DFT results

orthorhombic FeAl6 (Cmcm), antimony incorporated on the iron sublattice, 1-in-4 replacement by r²SCAN (remark: doubtful) → substitution energy 4.07 eV
MnRhNiAl (F-43m), (110) surface, 8.3 Å film by vdW-DF-cx → density of states within about 0.2 eV of the Fermi level 0.537 states/eV per atom, spin polarisation near the Fermi level -9.88 %, largest spin moment on one atom 3.938 μB